We ran r2SCAN on Ni3GeO8 (R-3m) and found that its shear modulus of elasticity is 79 GPa and its Young's modulus E is 197 GPa.

We ran r2SCAN on Ni4CuBe8 (R-3m, rhombohedral) and found that its shear modulus of elasticity is 76 GPa and its Young's modulus E is 199 GPa.

We ran r²SCAN+U on ilmenite-type CuVO3 (R-3) and found that its shear modulus of elasticity is 37 GPa and its Young's modulus E is 104 GPa.

When Rb2BaSnTe4 (P212121) is calculated with r²SCAN+rVV10, the shear modulus of elasticity is 8 GPa and the Young's modulus E is 21 GPa.